First-principles data

Task: estimate the MACE-MPA-0 (machine-learned potential) result for Pb3CdSe3Te (R3m).
Answer: stiffness matrix element C44 21.19 GPa, Poisson's ratio ν<sub>H</sub> in the Hill approximation 0.348, longitudinal wave velocity of the polycrystalline aggregate 2.912 km/s, polycrystalline shear wave velocity 1.405 km/s and θ<sub>D</sub> from elastic constants 152.0 K

Q: What does HSE06+D3(BJ) give for S<sub>2</sub>Zr (R-3m, #166) (+1% biaxial strain parallel to (0001))?
A: The calculated min. direct gap is 2.329 eV.

Q: What does PBEsol give for θ-Al<sub>2</sub>O<sub>3</sub>?
A: The lowest zone-centre optic mode frequency (negative when imaginary) is 187.4 cm^-1, the lattice thermal conductivity at 300 K, averaged over x, y and z is 34.97 W/(m K) and the direction-averaged lattice contribution to the thermal conductivity at 300 K with every element isotopically pure is 35.03 W/(m K).
In experiments on Al2O3 (sapphire, R-3c), the thermal conductivity is 35 W/(m K) (300 K).

Task: estimate the HSE06 result for CGe4Si (P3m1) (remark: doubtful: it includes the strain energy of another functional's geometry).
Answer: heat of formation 0.45 eV atom⁻¹

Task: estimate the HSE06 result for HfP<sub>2</sub>V<sub>3</sub> (I4mm, #107) (-0.75% biaxial strain parallel to (110)).
Answer: volume per atom 13.6 Å^3/atom

Q: What does HSE06 give for CsF<sub>6</sub>FrPb<sub>2</sub> (Fm-3m, #225) (-0.8% biaxial strain parallel to (111))?
A: The lowest zone-centre optic mode frequency (negative when imaginary) is -59.27 cm^-1.

Q: What does SevenNet-l3i5 (machine-learned potential) give for CoInIrTi (F-43m, #216) (remark: without LO-TO splitting)?
A: The highest Γ-point phonon frequency is 174 cm^-1.

Task: estimate the r2SCAN result for CsIn<sub>2</sub>KPb<sub>2</sub> (P4mm, #99) (shear strain of +1.12% between the [100] and [001] directions) (remark: without LO-TO splitting).
Answer: highest Γ-point phonon frequency 127 cm^-1

Task: estimate the PET-OMat-S (machine-learned potential) result for CaO<sub>2</sub>Sr (R-3m, #166).
Answer: lowest zone-centre optic mode frequency (negative when imaginary) 130.8 cm^-1, lattice thermal conductivity at 300 K, averaged over x, y and z 6.724 W/(m K), 300 K lattice thermal conductivity (LTC) transverse to the c axis 6.770 W/(m K), lattice thermal conductivity in the c direction at 300 K 6.631 W/(m K) and direction-averaged lattice contribution to the thermal conductivity at 300 K with every element isotopically pure 6.755 W/(m K)

Task: estimate the PET-OMAD-S (machine-learned potential) result for Ag<sub>2</sub>Al<sub>3</sub>Sr (P6/mmm, #191).
Answer: lowest zone-centre optic mode frequency (negative when imaginary) 94.48 cm^-1

Task: estimate the HSE06 result for Hf<sub>3</sub>Rh<sub>2</sub>Zr (P4/mmm, #123) (in the Hf<sub>3</sub>TaRh<sub>2</sub> lattice).
Answer: density of states within about 0.2 eV of the Fermi energy 0.581 states/eV per atom

Q: What does r2SCAN give for C<sub>2</sub>GeSi<sub>3</sub> (I-4m2, #119) (-1.5% biaxial strain parallel to (100))?
A: The c-axis lattice parameter is 14.46 Å, the crystal density is 3.840 g/cm³, the avg. NN distance r<sub>NN</sub> is 1.983 Å, the minimum first-shell distance around Ge is 2.271 Å, the distance from germanium to the furthest atom in its first coordination sphere is 2.291 Å and the perpendicular strain ε<sub>⊥</sub> along the (100) normal is 1.808 %.